First-principles data

r2SCAN+rVV10 predicts that Y$_2$CI$_2$ (space group P$\bar{3}$m1) has a net magnetic moment of 0.00 μB per atom.

r2SCAN+rVV10 predicts that Al$_4$Sb$_2$Te$_2$Se (space group Cmc2$_1$) has a net magnetic moment of 0.00 μB per atom.

r2SCAN+U+rVV10 predicts that Cu15O14(O2) (space group P-1) has a net magnetic moment of 0.00 μB per atom.

DFT-r2SCAN gives HfZn$_{12}$Sr$_{26}$O$_{40}$ (space group Cm) a net magnetic moment of 0.00 μB per atom.

DFT-r2SCAN gives BaIr2P2 (space group C2/c) a net magnetic moment of 0.00 μB per atom.

DFT-r2SCAN predicts that Sc3Hf2B4N3 (space group P3m1) has a net magnetic moment of 0.00 μB per atom.

r2SCAN+D4 predicts that SbSeBr (space group P$\bar{3}$m1) has a net magnetic moment of 0.00 μB per atom.

r2SCAN+rVV10 predicts that IrIn16Sb16 (space group I-43m) (remark: the magnetic order is undecided) has a net magnetic moment of 0.03 μB per atom.

r2SCAN+D4 predicts that Nb$_6$Ta$_7$Te$_{26}$ (space group R$\bar{3}$c) has a net magnetic moment of 0.00 μB per atom.

DFT-r2SCAN gives CoZr$_2$ (space group I4/mcm) a net magnetic moment of 0.00 μB per atom.

r2SCAN+rVV10 predicts that MnAg$_2$Na$_4$Cl$_8$ (space group C2/m) (remark: the magnetic order is undecided) has a net magnetic moment of 0.00 μB per atom.

DFT (LDA) predicts that Hf6Pd16Si7 (space group Fm-3m) has a net magnetic moment of 0.00 μB per atom.